Relaxed structures from a DFT study of an O vacancy near the interface of Al2O3 on 4H-SiC(0001)

They can include metastable forms and reference structures, such as a clean host or a free molecule. Learned potentials proposed many of the starting structures, and made any amorphous part.

A reaction's end (Al50C75H5O80Si75, charge +1), relaxed in r2SCAN:
285
Lattice="11.0974 0 0 -0.4268 11.0892 0 0.2194 0.2714 24.2736" pbc="T T T"
C 8.166 0.781 0.12
C 10.314 3.062 0.217
C 7.303 3.728 0.209
C 4.271 4.421 0.173
C 6.475 6.638 0.221
C 0.429 8.185 0.214
C 5.577 9.611 0.178
C 0.046 0.072 0.292
C 5.164 1.497 0.311
C 3.419 7.493 0.269
C 8.67 8.896 0.253
C 2.576 10.458 0.285
C 2.203 2.318 0.378
C 1.281 5.216 0.376
C 9.449 5.959 0.426
Si 6.475 0.247 0.804
Si 8.595 2.503 0.79
Si 5.597 3.251 0.84
Si 4.73 6.17 0.763
Si 6.883 8.382 0.788
Si 0.447 1.822 0.882
Si 7.719 5.43 0.902
Si 1.696 6.994 0.868
Si 3.914 9.186 0.896
Si 0.862 9.878 0.885
Si 8.989 10.664 0.854
Si 3.482 1.053 0.982
Si 2.628 4.036 1.003
Si 9.902 7.678 0.989
Si 10.695 4.72 1.052
C 6.461 0.275 2.725
C 8.591 2.5 2.725
C 5.595 3.246 2.749
C 4.729 6.202 2.706
C 6.899 8.416 2.712
C 3.466 1.036 2.826
C 0.484 1.782 2.778
C 2.612 4.003 2.849
C 7.724 5.448 2.789
C 1.745 6.944 2.775
C 9.873 7.684 2.842
C 3.884 9.18 2.773
C 0.906 9.903 2.775
C 9.014 10.645 2.754
C 10.71 4.718 2.883
Si 1.75 0.536 3.417
Si 9.861 1.281 3.393
Si 6.884 2.006 3.367
Si 3.908 2.766 3.436
Si 8.988 4.212 3.432
Si 6.011 4.972 3.39
Si 3.042 5.736 3.418
Si 8.152 7.18 3.408
Si 5.179 7.922 3.359
Si 2.18 8.669 3.408
Si 10.291 9.419 3.416
Si 7.308 10.139 3.377
Si 4.337 10.886 3.411
Si 0.905 3.489 3.461
Si 0.054 6.456 3.458
C 1.758 0.531 5.307
C 9.866 1.277 5.296
C 6.877 2.004 5.281
C 3.901 2.751 5.322
C 0.912 3.486 5.338
C 9.003 4.22 5.321
C 6.017 4.968 5.294
C 3.043 5.716 5.315
C 0.055 6.449 5.334
C 8.155 7.184 5.302
C 5.173 7.919 5.276
C 2.185 8.663 5.302
C 10.295 9.415 5.305
C 7.304 10.135 5.282
C 4.322 10.879 5.301
Si 6.454 0.278 5.917
Si 3.469 1.022 5.93
Si 0.479 1.758 5.933
Si 8.576 2.497 5.93
Si 5.61 3.243 5.93
Si 2.624 3.985 5.944
Si 10.718 4.72 5.94
Si 7.726 5.459 5.929
Si 4.75 6.199 5.935
Si 1.763 6.941 5.942
Si 9.864 7.686 5.927
Si 6.875 8.413 5.921
Si 3.895 9.151 5.921
Si 0.908 9.893 5.929
Si 9.008 10.639 5.917
C 6.443 0.269 7.809
C 3.471 1.02 7.82
C 0.486 1.753 7.818
C 8.574 2.495 7.825
C 5.614 3.241 7.827
C 2.628 3.976 7.837
C 10.724 4.718 7.821
C 7.738 5.461 7.817
C 4.753 6.189 7.836
C 1.763 6.929 7.827
C 9.868 7.686 7.807
C 6.873 8.407 7.814
C 3.889 9.145 7.82
C 0.912 9.883 7.818
C 9.007 10.635 7.805
Si 8.138 0.76 8.438
Si 5.181 1.515 8.447
Si 10.294 2.986 8.422
Si 1.34 5.203 8.449
Si 9.445 5.967 8.441
Si 0.478 8.156 8.45
Si 8.579 8.909 8.44
Si 10.724 11.11 8.428
Si 2.196 2.249 8.45
Si 7.31 3.754 8.47
Si 4.338 4.46 8.48
Si 6.464 6.68 8.47
Si 3.469 7.419 8.458
Si 5.596 9.629 8.457
Si 2.615 10.387 8.453
C 8.112 0.753 10.338
C 5.179 1.518 10.333
C 10.29 2.98 10.3
C 1.347 5.185 10.346
C 9.469 5.986 10.316
C 8.573 8.916 10.324
C 10.725 11.097 10.314
C 2.198 2.248 10.372
C 7.323 3.769 10.398
C 4.341 4.437 10.409
C 6.474 6.667 10.37
C 3.459 7.402 10.359
C 0.488 8.146 10.352
C 5.578 9.607 10.362
C 2.615 10.396 10.368
Si 8.581 2.482 10.84
Si 0.468 1.741 10.891
Si 10.719 4.723 10.921
Si 0.906 9.868 10.946
Si 8.996 10.637 10.903
Si 6.391 0.237 10.991
Si 3.49 1.037 10.966
Si 5.64 3.206 11.031
Si 2.614 3.971 10.963
Si 7.81 5.513 11.04
Si 4.767 6.184 10.979
Si 1.752 6.893 10.962
Si 9.864 7.71 10.967
Si 6.875 8.394 11.001
Si 3.869 9.117 10.953
H 0.453 1.705 12.374
O 8.554 2.426 12.503
O 10.691 4.726 12.512
H 4.719 6.183 12.475
O 9.088 10.751 12.542
O 6.12 0.185 12.608
O 1.819 6.851 12.636
O 9.758 7.92 12.628
O 6.914 8.27 12.604
O 3.694 9.173 12.623
O 0.881 9.702 12.601
O 3.593 1.108 12.677
O 5.719 3.051 12.707
O 2.642 3.964 12.658
O 8.095 5.676 12.682
Al 4.208 10.735 13.448
Al 7.168 2.561 13.639
Al 8.144 7.482 13.569
Al 9.603 1.15 13.674
Al 9.432 4.341 13.65
Al 2.013 8.483 13.652
Al 10.159 9.509 13.668
Al 3.438 2.69 13.767
Al 2.501 5.439 13.919
O 10.291 2.753 14.145
O 10.495 11.233 14.383
O 7.954 1.129 14.531
O 7.827 3.888 14.591
O 8.709 8.979 14.617
O 2.733 10.182 14.607
O 2.039 1.81 14.723
H 4.667 1.878 14.736
O 2.856 7.09 14.733
O 3.814 4.28 14.759
O 0.487 8.886 14.792
Al 1.083 11.037 14.846
O 1.22 4.609 14.987
O 9.774 5.442 15.037
Al 0.648 2.884 15.064
O 7.584 6.908 15.229
O 5.097 10.647 15.166
Al 7.134 0.189 15.729
Al 7.936 5.247 15.733
Al 0.124 5.578 16.013
Al 3.813 9.66 16.103
Al 8.137 8.457 16.218
Al 4.701 1.356 16.28
Al 4.396 4.417 16.42
Al 2.826 7.207 16.491
O 10.975 2.44 16.631
O 0.965 6.963 16.641
Al 0.361 8.679 16.621
O 0.608 10.783 16.608
O 6.392 1.536 16.742
O 6.2 4.448 16.716
O 4.529 8.05 16.802
O 2.305 8.933 16.861
O 7.339 10.097 16.866
O 4.036 2.787 17.141
O 9.69 8.527 17.149
O 3.456 11.139 17.085
O 8.877 5.118 17.299
O 3.234 5.575 17.268
Al 0.228 1.013 17.599
Al 6.845 3.037 17.669
O 0.326 4.763 17.653
O 7.282 7.5 17.704
Al 10.03 3.617 17.757
Al 1.893 10.484 17.895
O 8.52 2.674 18.07
Al 5.613 7.807 18.206
O 1.841 1.153 18.404
Al 1.87 5.207 18.435
Al 8.634 6.533 18.362
O 9.64 11.25 18.525
Al 3.283 2.156 18.613
O 0.573 9.124 18.605
Al 7.104 10.337 18.671
O 5.52 9.516 18.868
Al 9.887 9.135 18.992
O 10.642 2.617 19.199
O 2.373 3.599 19.211
O 6.148 3.499 19.336
Al 9.13 1.486 19.389
O 9.821 7.281 19.419
O 2.662 10.052 19.394
O 7.354 0.848 19.502
O 4.61 1.21 19.467
O 5.349 6.491 19.512
O 8.161 9.323 19.599
O 8.128 5.536 19.746
O 1.677 6.474 19.69
Al 4.292 10.487 19.689
Al 1.765 8.445 19.842
Al 6.466 5.151 19.947
Al 1.007 2.853 20.113
Al 5.912 2.082 20.446
O 3.383 8.163 20.585
Al 9.429 6.305 20.919
O 10.189 9.74 20.908
O 1.507 1.385 21.044
Al 4.411 6.919 21.076
O 9.606 1.194 21.186
O 0.658 4.198 21.175
Al 1.495 5.826 21.438
Al 8.513 9.201 21.401
O 4.512 10.347 21.446
Al 11.141 0.283 21.488
O 1.349 9.082 21.529
O 4.41 2.574 21.589
O 3.411 5.485 21.596
O 11.011 6.848 21.74
O 8.272 7.412 21.699
O 7.198 2.353 21.774
O 6.442 5.162 21.776
O 5.726 7.898 21.855
O 9.238 4.701 22.005
Al 3.015 9.343 22.044
O 7.269 10.381 21.955
Al 2.977 1.448 22.129
Al 8.257 0.96 22.382
Al 7.65 3.968 22.518
Al 5.758 9.616 22.488
Al 3.927 4.075 22.616
Al 6.881 6.799 22.569
Al -0.003 8.508 22.557
Al 10.831 4.206 22.733
O 2.739 10.962 23.031
O 0.369 0.351 23.139
O 3.504 8.026 23.109
O 9.373 9.146 23.105
O 2.598 2.822 23.175
O 1.223 5.253 23.218
H 5.359 1.76 23.49
H 9.718 6.279 23.611

A reaction's end (Al50C75H5O80Si75, charge +1), relaxed in r2SCAN:
285
Lattice="11.0974 0 0 -0.4268 11.0892 0 0.2194 0.2714 24.2736" pbc="T T T"
C 8.166 0.78 0.12
C 10.314 3.059 0.216
C 7.302 3.727 0.21
C 4.269 4.419 0.173
C 6.473 6.637 0.222
C 0.427 8.188 0.207
C 5.576 9.611 0.178
C 0.044 0.072 0.291
C 5.163 1.496 0.311
C 3.416 7.493 0.264
C 8.666 8.895 0.257
C 2.574 10.458 0.285
C 2.201 2.318 0.376
C 1.279 5.214 0.373
C 9.448 5.958 0.425
Si 6.474 0.246 0.802
Si 8.595 2.502 0.788
Si 5.596 3.25 0.837
Si 4.728 6.169 0.759
Si 6.881 8.38 0.787
Si 0.447 1.821 0.88
Si 7.719 5.429 0.899
Si 1.692 6.994 0.861
Si 3.912 9.186 0.893
Si 0.861 9.877 0.883
Si 8.987 10.664 0.854
Si 3.48 1.053 0.98
Si 2.627 4.034 1.001
Si 10.693 4.718 1.049
Si 9.903 7.678 0.984
C 6.461 0.273 2.725
C 8.592 2.498 2.726
C 5.595 3.244 2.748
C 4.728 6.2 2.704
C 6.899 8.414 2.712
C 3.465 1.034 2.826
C 0.484 1.779 2.779
C 2.611 4 2.849
C 7.725 5.446 2.788
C 1.744 6.941 2.771
C 9.874 7.681 2.84
C 3.883 9.178 2.771
C 0.906 9.901 2.776
C 9.014 10.644 2.755
C 10.711 4.715 2.882
Si 1.749 0.533 3.415
Si 9.862 1.278 3.392
Si 6.885 2.003 3.363
Si 3.907 2.764 3.434
Si 8.99 4.209 3.431
Si 6.012 4.969 3.385
Si 3.041 5.734 3.414
Si 8.154 7.178 3.404
Si 5.179 7.92 3.353
Si 2.179 8.664 3.405
Si 10.291 9.415 3.414
Si 7.308 10.137 3.374
Si 4.336 10.884 3.408
Si 0.905 3.486 3.46
Si 0.054 6.452 3.456
C 1.758 0.526 5.309
C 9.869 1.273 5.298
C 6.881 2.001 5.279
C 3.902 2.748 5.322
C 0.913 3.481 5.34
C 9.008 4.216 5.322
C 6.02 4.964 5.291
C 3.044 5.712 5.313
C 0.056 6.443 5.335
C 8.157 7.179 5.3
C 5.176 7.915 5.269
C 2.185 8.656 5.302
C 10.295 9.409 5.304
C 7.306 10.133 5.28
C 4.322 10.876 5.3
Si 6.455 0.275 5.911
Si 3.468 1.018 5.926
Si 0.481 1.754 5.936
Si 8.58 2.493 5.927
Si 5.613 3.239 5.922
Si 2.623 3.982 5.941
Si 10.722 4.714 5.946
Si 7.729 5.455 5.924
Si 4.752 6.196 5.925
Si 1.763 6.934 5.943
Si 9.866 7.68 5.926
Si 6.878 8.409 5.914
Si 3.897 9.145 5.913
Si 0.906 9.886 5.925
Si 9.01 10.634 5.915
C 6.444 0.266 7.806
C 3.468 1.014 7.823
C 0.488 1.748 7.826
C 8.579 2.489 7.824
C 5.619 3.235 7.822
C 2.63 3.971 7.838
C 10.731 4.709 7.834
C 7.744 5.455 7.813
C 4.758 6.187 7.824
C 1.764 6.918 7.833
C 9.87 7.677 7.809
C 6.877 8.403 7.807
C 3.894 9.137 7.811
C 0.909 9.872 7.813
C 9.009 10.629 7.804
Si 8.142 0.755 8.434
Si 5.18 1.509 8.435
Si 10.294 2.977 8.434
Si 9.45 5.959 8.447
Si 3.472 7.411 8.448
Si 8.582 8.901 8.438
Si 5.6 9.625 8.448
Si 2.612 10.37 8.434
Si 10.726 11.102 8.429
Si 2.196 2.25 8.456
Si 7.319 3.748 8.459
Si 4.341 4.461 8.459
Si 1.348 5.191 8.469
Si 6.47 6.677 8.458
Si 0.479 8.146 8.454
C 8.111 0.747 10.332
C 5.17 1.515 10.339
C 10.287 2.967 10.32
C 9.476 5.973 10.324
C 3.464 7.393 10.345
C 8.578 8.906 10.321
C 2.611 10.369 10.339
C 10.728 11.087 10.315
C 2.202 2.252 10.396
C 7.332 3.762 10.389
C 4.356 4.446 10.377
C 1.365 5.166 10.383
C 6.484 6.665 10.352
C 0.49 8.131 10.36
C 5.585 9.607 10.354
Si 3.469 1 10.902
Si 0.466 1.728 10.905
Si 8.575 2.467 10.864
Si 10.723 4.709 10.94
Si 3.879 9.104 10.933
Si 8.994 10.626 10.898
Si 6.396 0.235 10.982
Si 5.643 3.224 10.955
Si 2.663 3.972 11.011
Si 7.813 5.511 11.042
Si 4.782 6.191 10.958
Si 1.762 6.887 10.974
Si 9.863 7.699 10.977
Si 6.88 8.387 10.995
Si 0.904 9.853 10.952
H 0.472 1.669 12.384
O 8.49 2.397 12.523
O 10.682 4.705 12.53
H 4.75 6.186 12.451
O 9.062 10.73 12.533
O 6.105 0.238 12.598
O 1.842 6.857 12.646
O 9.745 7.901 12.637
O 6.9 8.255 12.597
O 3.736 9.141 12.592
O 0.899 9.705 12.605
O 3.547 0.97 12.654
O 5.7 3.141 12.691
O 2.89 4.024 12.712
O 8.065 5.669 12.681
H 2.746 1.187 13.242
Al 4.271 10.638 13.477
Al 8.106 7.435 13.579
Al 9.569 1.091 13.716
Al 7.142 2.493 13.715
Al 9.45 4.271 13.685
Al 2.029 8.508 13.676
Al 10.086 9.468 13.694
Al 4.234 3.201 13.8
Al 2.553 5.521 13.943
O 10.31 2.689 14.117
O 10.373 11.129 14.451
O 7.942 1.085 14.572
O 1.92 1.547 14.644
O 7.829 3.856 14.606
O 8.651 8.925 14.619
O 2.739 10.104 14.581
O 4.056 4.691 14.797
O 2.837 7.165 14.751
O 0.471 8.915 14.815
Al 0.983 10.903 14.88
Al 0.714 2.791 15.002
O 1.323 4.553 14.973
O 9.826 5.356 15.063
O 5.151 10.513 15.104
O 7.597 6.848 15.246
Al 7.071 0.182 15.774
Al 7.955 5.203 15.778
Al 4.605 1.593 16.036
Al 0.2 5.528 16.004
Al 3.822 9.713 16.093
Al 8.114 8.436 16.236
Al 4.483 4.566 16.51
Al 2.837 7.263 16.513
O 10.997 2.442 16.601
O 0.977 6.966 16.627
O 6.307 1.544 16.722
Al 0.351 8.678 16.674
O 0.559 10.745 16.656
O 6.282 4.483 16.777
O 4.535 8.086 16.821
O 3.862 0.189 16.938
O 2.316 8.979 16.88
O 7.331 10.099 16.89
O 4.031 2.931 17.137
O 9.671 8.505 17.165
O 8.93 5.124 17.324
O 3.263 5.657 17.326
Al 0.221 1.024 17.6
Al 6.837 2.992 17.68
Al 10.056 3.618 17.734
O 0.384 4.746 17.651
O 7.276 7.494 17.715
Al 1.937 10.558 17.841
O 8.532 2.664 18.044
Al 5.612 7.828 18.221
O 1.853 1.196 18.377
Al 8.648 6.539 18.367
Al 1.9 5.218 18.462
O 9.646 11.253 18.546
Al 3.315 2.182 18.568
O 0.562 9.092 18.619
Al 7.112 10.348 18.686
O 5.528 9.531 18.89
Al 9.887 9.128 19.008
O 10.656 2.618 19.182
O 2.406 3.611 19.232
O 6.153 3.498 19.345
O 2.675 10.08 19.343
Al 9.137 1.497 19.385
O 9.819 7.284 19.44
O 7.359 0.865 19.502
O 4.613 1.224 19.459
O 5.348 6.497 19.518
O 8.163 9.327 19.614
O 1.687 6.488 19.708
Al 4.296 10.505 19.695
O 8.127 5.545 19.753
Al 1.777 8.47 19.825
Al 6.468 5.155 19.943
Al 1.027 2.854 20.096
Al 5.906 2.089 20.452
O 3.4 8.199 20.57
Al 9.425 6.306 20.929
O 10.191 9.736 20.934
O 1.507 1.383 21.039
Al 4.403 6.934 21.071
O 9.608 1.206 21.188
O 0.659 4.196 21.168
Al 1.487 5.833 21.441
Al 8.508 9.201 21.412
Al 11.14 0.292 21.485
O 1.359 9.098 21.516
O 4.508 10.37 21.453
O 4.411 2.578 21.596
O 3.41 5.501 21.604
O 8.269 7.413 21.712
O 7.195 2.356 21.782
O 6.44 5.163 21.778
O 11.008 6.855 21.751
O 5.722 7.907 21.858
O 9.24 4.699 22.009
Al 3.016 9.355 22.046
O 7.267 10.389 21.957
Al 2.977 1.452 22.123
Al 8.258 0.967 22.38
Al 7.648 3.971 22.517
Al -0.007 8.53 22.538
Al 5.756 9.625 22.486
Al 3.924 4.082 22.612
Al 6.872 6.801 22.569
Al 10.833 4.195 22.725
O 2.734 10.968 23.035
O 0.367 0.348 23.14
O 3.5 8.032 23.105
O 9.365 9.152 23.113
O 2.595 2.823 23.175
O 1.221 5.245 23.217
H 5.356 1.759 23.491
H 9.72 6.277 23.611

A reaction's end (Al50C75H5O80Si75, charge +1), relaxed in HSE06:
285
Lattice="11.0974 0 0 -0.4268 11.0892 0 0.2194 0.2714 24.2736" pbc="T T T"
C 8.165 0.785 0.127
C 10.313 3.069 0.224
C 7.301 3.732 0.217
C 4.271 4.425 0.184
C 6.476 6.642 0.23
C 0.427 8.191 0.219
C 8.671 8.899 0.249
C 5.578 9.614 0.188
C 0.044 0.076 0.291
C 5.163 1.502 0.322
C 3.418 7.501 0.274
C 2.576 10.465 0.277
C 2.204 2.324 0.377
C 1.279 5.22 0.371
C 9.449 5.962 0.433
Si 6.474 0.251 0.813
Si 8.595 2.507 0.798
Si 4.729 6.177 0.773
Si 6.886 8.386 0.798
Si 0.448 1.826 0.886
Si 5.596 3.255 0.851
Si 7.72 5.433 0.911
Si 1.695 6.997 0.874
Si 3.911 9.193 0.906
Si 0.863 9.885 0.891
Si 8.989 10.666 0.86
Si 3.48 1.057 0.991
Si 2.626 4.04 1.01
Si 9.902 7.684 0.996
Si 10.696 4.724 1.061
C 6.462 0.278 2.731
C 8.591 2.503 2.73
C 4.729 6.206 2.711
C 6.899 8.419 2.718
C 3.466 1.039 2.833
C 0.483 1.785 2.781
C 5.595 3.25 2.757
C 7.724 5.452 2.796
C 1.745 6.948 2.779
C 9.873 7.688 2.848
C 3.884 9.185 2.78
C 0.907 9.907 2.78
C 9.013 10.648 2.758
C 2.612 4.007 2.855
C 10.711 4.722 2.89
Si 1.75 0.539 3.42
Si 9.861 1.284 3.395
Si 6.885 2.009 3.371
Si 3.907 2.769 3.441
Si 8.989 4.214 3.436
Si 6.011 4.976 3.395
Si 3.042 5.74 3.422
Si 8.153 7.183 3.411
Si 5.179 7.927 3.362
Si 2.18 8.672 3.412
Si 10.292 9.423 3.419
Si 7.308 10.142 3.381
Si 4.337 10.89 3.417
Si 0.905 3.492 3.464
Si 0.055 6.46 3.461
C 1.759 0.533 5.309
C 9.866 1.28 5.297
C 6.878 2.007 5.282
C 3.902 2.754 5.324
C 0.913 3.488 5.34
C 9.004 4.222 5.322
C 6.017 4.971 5.296
C 3.044 5.719 5.316
C 0.056 6.452 5.335
C 8.155 7.186 5.303
C 5.174 7.921 5.277
C 2.186 8.665 5.303
C 10.296 9.418 5.306
C 7.305 10.138 5.283
C 4.323 10.882 5.304
Si 6.455 0.281 5.917
Si 3.47 1.024 5.929
Si 0.48 1.76 5.932
Si 8.576 2.499 5.929
Si 5.611 3.246 5.93
Si 2.624 3.988 5.944
Si 10.719 4.722 5.938
Si 7.726 5.462 5.927
Si 4.75 6.202 5.935
Si 1.763 6.944 5.942
Si 9.865 7.689 5.925
Si 6.876 8.415 5.92
Si 3.896 9.153 5.921
Si 0.908 9.896 5.928
Si 9.008 10.642 5.916
C 6.443 0.271 7.807
C 3.471 1.022 7.818
C 0.487 1.755 7.815
C 8.574 2.497 7.822
C 5.615 3.243 7.825
C 2.629 3.978 7.835
C 10.725 4.721 7.817
C 7.739 5.463 7.813
C 4.754 6.191 7.834
C 1.764 6.931 7.825
C 9.868 7.689 7.804
C 6.874 8.409 7.81
C 3.89 9.148 7.818
C 0.914 9.884 7.815
C 9.007 10.638 7.802
Si 8.138 0.762 8.434
Si 5.182 1.517 8.443
Si 2.197 2.251 8.447
Si 10.295 2.988 8.414
Si 1.342 5.204 8.446
Si 9.446 5.969 8.435
Si 0.479 8.157 8.445
Si 8.579 8.911 8.434
Si 2.616 10.39 8.449
Si 10.725 11.112 8.423
Si 7.312 3.756 8.466
Si 4.339 4.461 8.477
Si 6.465 6.682 8.465
Si 3.47 7.421 8.453
Si 5.596 9.63 8.453
C 8.11 0.754 10.335
C 5.179 1.519 10.327
C 10.291 2.981 10.288
C 1.348 5.186 10.342
C 9.472 5.989 10.309
C 0.49 8.146 10.345
C 8.574 8.918 10.315
C 10.727 11.098 10.306
C 2.199 2.249 10.366
C 7.327 3.773 10.39
C 4.344 4.437 10.403
C 6.476 6.667 10.36
C 3.459 7.403 10.351
C 5.579 9.605 10.355
C 2.615 10.398 10.362
Si 8.583 2.484 10.83
Si 0.467 1.742 10.878
Si 10.718 4.721 10.908
Si 3.868 9.119 10.945
Si 0.906 9.868 10.937
Si 8.997 10.638 10.892
Si 6.387 0.236 10.983
Si 3.491 1.04 10.959
Si 5.646 3.206 11.023
Si 2.617 3.972 10.956
Si 7.814 5.517 11.032
Si 4.769 6.186 10.966
Si 1.755 6.894 10.955
Si 9.864 7.713 10.957
Si 6.877 8.392 10.991
H 0.446 1.708 12.361
O 8.567 2.431 12.494
O 10.686 4.713 12.498
H 4.723 6.188 12.46
O 9.093 10.752 12.53
O 6.107 0.176 12.596
O 1.825 6.851 12.626
O 9.76 7.924 12.615
O 6.919 8.266 12.592
O 3.687 9.176 12.613
O 0.881 9.695 12.591
O 3.591 1.113 12.669
O 5.741 3.049 12.692
O 2.645 3.963 12.652
O 8.099 5.682 12.67
Al 4.2 10.739 13.439
Al 7.179 2.567 13.626
Al 9.439 4.323 13.64
Al 8.15 7.481 13.555
Al 2.018 8.482 13.637
Al 9.602 1.143 13.663
Al 10.159 9.509 13.652
Al 3.41 2.679 13.769
Al 2.499 5.428 13.916
O 10.29 2.74 14.146
O 10.49 11.226 14.375
O 7.947 1.13 14.517
O 7.834 3.891 14.579
O 8.718 8.972 14.607
O 2.736 10.177 14.6
O 2.027 1.794 14.717
H 4.657 1.874 14.732
O 2.852 7.08 14.724
O 3.803 4.264 14.758
O 0.495 8.905 14.785
Al 1.072 11.007 14.845
O 1.22 4.592 14.981
O 9.786 5.417 15.034
Al 0.643 2.868 15.066
O 7.608 6.905 15.223
O 5.087 10.657 15.168
Al 7.129 0.194 15.722
Al 7.975 5.248 15.716
Al 0.132 5.561 16.012
Al 3.805 9.658 16.099
Al 8.148 8.458 16.209
Al 4.7 1.342 16.277
Al 4.388 4.397 16.419
Al 2.821 7.199 16.481
O 10.979 2.433 16.638
O 0.959 6.959 16.623
Al 0.363 8.677 16.614
O 0.605 10.777 16.612
O 6.39 1.533 16.74
O 6.184 4.427 16.72
O 4.519 8.051 16.805
O 2.296 8.925 16.85
O 7.34 10.1 16.854
O 4.026 2.768 17.143
O 9.695 8.528 17.148
O 3.451 11.13 17.087
O 8.883 5.122 17.297
O 3.226 5.565 17.263
Al 0.23 1.006 17.607
Al 6.842 3.033 17.673
O 0.331 4.757 17.652
O 7.282 7.506 17.696
Al 10.034 3.611 17.762
Al 1.891 10.469 17.896
O 8.521 2.678 18.075
Al 5.614 7.81 18.201
O 1.839 1.132 18.418
Al 1.873 5.195 18.439
Al 8.628 6.535 18.36
O 9.641 11.251 18.528
Al 3.277 2.138 18.615
O 0.575 9.117 18.613
Al 7.112 10.337 18.663
O 5.528 9.515 18.868
Al 9.888 9.128 18.992
O 10.642 2.616 19.206
O 2.366 3.582 19.213
O 6.15 3.5 19.344
Al 9.129 1.481 19.391
O 9.813 7.282 19.418
O 2.677 10.024 19.382
O 7.36 0.845 19.494
O 4.607 1.204 19.48
O 5.352 6.494 19.512
O 8.169 9.33 19.6
O 8.126 5.543 19.745
O 1.68 6.461 19.693
Al 4.297 10.479 19.694
Al 1.765 8.44 19.854
Al 6.468 5.154 19.951
Al 1.002 2.85 20.128
Al 5.904 2.09 20.454
O 3.372 8.148 20.609
Al 9.423 6.313 20.922
O 10.189 9.734 20.928
O 1.503 1.387 21.064
Al 4.414 6.912 21.079
O 9.601 1.186 21.191
O 0.658 4.196 21.191
Al 1.495 5.823 21.442
Al 8.509 9.205 21.406
Al 11.134 0.282 21.502
O 1.35 9.086 21.536
O 4.504 10.334 21.451
O 4.403 2.572 21.601
O 3.412 5.482 21.607
O 11.01 6.85 21.738
O 8.266 7.417 21.699
O 7.195 2.354 21.777
O 6.444 5.164 21.779
O 5.723 7.889 21.863
O 9.233 4.711 22.009
O 7.26 10.378 21.961
Al 2.976 1.448 22.145
Al 3.014 9.335 22.056
Al 8.25 0.958 22.386
Al 7.649 3.97 22.525
Al 5.75 9.607 22.498
Al 3.927 4.075 22.63
Al 6.883 6.799 22.577
Al -0.011 8.517 22.559
Al 10.823 4.228 22.745
O 2.744 10.963 23.049
O 3.518 8.043 23.134
O 9.358 9.139 23.12
O 0.36 0.331 23.151
O 2.606 2.819 23.197
O 1.219 5.264 23.23
H 5.359 1.769 23.502
H 9.716 6.282 23.619
